First-principles data

## amorphous form of InGaZnO4, Zn atom (neighbours O at 1.92, 2.03 and 2.18 Å; H at 1.67 Å; nearest metal Zn at 3.07 Å; 1.67 Å from the defect) at interstitial H (charge -1; as H on metal; nearest metals Zn at 1.7 Å, Zn at 1.7 Å, In at 2.6 Å, Ga at 3.3 Å and Zn at 3.3 Å)
HSE06 on r2SCAN geometries results
remark: such values missed their lab check; a learned potential made the glass; usually not the lowest form at this charge; the sign means little, as η is near 1
⁶⁷Zn NMR quadrupolar coupling parameter C_Q: -16.7 MHz
asymmetry parameter η of the electric field gradient tensor: 0.99